First-principles data

intermediate in the aqueous oxidation of the Si-Si bond of SiF3-Si(SiH3)2GeH3 (a cluster model of SiGe) by peracetic acid, 3 further explicit waters, etchant at 1 mol/L, multistep oxidation; at this point: adduct
functional: ωB97M-V/SMD//B3LYP-D4
Wiberg bond index of the Si–Si bond to the leaving group: 0.82
IAO partial charge of the central Si: 1.68 e
leaving Si atom charge (IAO): -0.22 e
bond order (Wiberg) of the new Si–O linkage: 0.55

(OH + H)/GaAs(110) (one Ga-OH bond per top Ga, one As-H bond per top As), Cl atom (in Cl3Ti; bonded to Ti; accepting an H bond from O; one of 3 alike) of the adsorbed product of the step O-H* + TiCl4 → O-TiCl3* + HCl, θ = 0.74 nm⁻²
functional: PBEsol ΔSCF on r2SCAN+rVV10 geometries
remark: not checked against measurements; the surface is metastable, as it has a lower form; the product may have lower forms
chemical shift ΔEb of the chlorine 2p3/2 binding energy relative to chlorine bonded to titanium in TiCl4 vapour: -1.86 eV